CuZrF6 (I4/m) by DFT (PBEsol) => density 3.479 g/cm³
trigonal Hf₂Zr₂SSe₇ (P3m1, No. 156) by rev-vdW-DF2 => density 6.309 g/cm³, mean distance to the nearest neighbour 2.659 Å, lattice constant a 3.736 Å, lattice constant c 24.48 Å, mean distance from the Zr site to its 6 nearest neighbours 2.683 Å
triclinic BiSbSe₃ (P1̄, No. 2) by DFT (r2SCAN) => density 6.064 g/cm³, mean distance to the nearest neighbour 2.759 Å, lattice constant a 8.195 Å, lattice constant b 8.210 Å, lattice constant c 11.32 Å
rhombohedral Pd₂CuAl₄ (R3̄m, No. 166) by DFT (r2SCAN) => density 6.055 g/cm³, mean distance to the nearest neighbour 2.542 Å, lattice constant a 4.219 Å, lattice constant c 20.51 Å, mean distance from the Pd site to its 11 nearest neighbours 2.683 Å
tetragonal V₂Ni₂Au (P4/mbm, No. 127) by DFT (PBEsol) => density 10.91 g/cm³, mean distance to the nearest neighbour 2.455 Å, lattice constant a 6.947 Å, lattice constant c 2.626 Å, mean distance from the V site to its 6 nearest neighbours 2.437 Å
LiLa2AgO2S2 (P-4m2) by DFT (PBEsol) => density 5.795 g/cm³, mean distance to the nearest neighbour 2.443 Å, lattice constant a 4.003 Å, lattice constant c 8.740 Å, mean distance from the Ag site to its 4 nearest neighbours 2.535 Å
tetragonal Cu₂CdSiS₄ (I4̄2m, No. 121) by DFT (r2SCAN) => density 4.304 g/cm³, mean distance to the nearest neighbour 2.235 Å, lattice constant a 5.460 Å, lattice constant c 10.25 Å, mean distance from the Cd site to its 4 nearest neighbours 2.549 Å; vs measured: Cu2CdSiS4 (low-temperature, orthorhombic, Pmn21): density = 4.2621 g/cm³ (X-ray density)
monoclinic BiIn₂ScTe₆ (Cm, No. 8) by r²SCAN+D3(BJ) => density 6.401 g/cm³, mean distance to the nearest neighbour 2.907 Å, lattice constant a 20.84 Å, lattice constant b 4.229 Å, lattice constant c 7.442 Å, β of the conventional cell 98.84 °